Computed values

When W2HfN3 [P2/m] (at 10 GPa) is calculated with optB88-vdW, the D(E) averaged from about 0.4 eV below to about 0.4 eV above E_F is 0.526 states/eV per atom.
When AlAgSb4O12 [P2/m] (+2.25% shear strain between [100] and [010]) is calculated with PBEsol, the D(E) averaged from about 0.4 eV below to about 0.4 eV above E_F is 0.067 states/eV per atom, the energy difference ΔE with respect to the unstrained lattice is 0.712 meV/atom and the shear stress σ_s is 0.850 GPa.
We ran LDA on Ni3B [Pnma] (at 3 GPa) and found that its D(E) averaged from about 0.4 eV below to about 0.4 eV above E_F is 0.814 states/eV per atom.
We ran PBE on Ta3WO8 [Cmmm] (+2% biaxial strain in the (001) plane) and found that its D(E) averaged from about 0.4 eV below to about 0.4 eV above E_F is 0.426 states/eV per atom, its energy difference ΔE with respect to the unstrained lattice is 13.44 meV/atom and its ⟨σ_∥⟩ (tension positive) is 9.499 GPa.
We ran PBE on ZrTa3Si8 [Cm] and found that its D(E) averaged from about 0.4 eV below to about 0.4 eV above E_F is 0.418 states/eV per atom.
When Al2Pd2ZrHf [P-62m] is calculated with PBEsol, the D(E) averaged from about 0.4 eV below to about 0.4 eV above E_F is 0.493 states/eV per atom.
When VHfSe4 [Pc] is calculated with PBE, the D(E) averaged from about 0.4 eV below to about 0.4 eV above E_F is 0.356 states/eV per atom, the spin polarization near E_F is 72.64 % and the largest on-site spin moment is 1.289 Bohr magnetons.
When CoNiAl4 [P4/nmm] is calculated with WC, the D(E) averaged from about 0.4 eV below to about 0.4 eV above E_F is 0.558 states/eV per atom.